Calculated properties

Q: What does r2SCAN meta-GGA give for Sr2Cu2ThS5 [C2/m, #12]?
A: The magnetic moment is 0.0 Bohr magnetons per atom.